With HSE06, we obtain for monoclinic ordered Na0.5Li0.5BaB6Se in C2/m, no. 12 a calculated band gap of 1.0 eV.